Simulation summary

Calculations on the (010) surface of BaGa2SiS6 (P1) (ending in S over Ba, from the bulk band edges) with r²SCAN yield an electron affinity of 2.55 eV.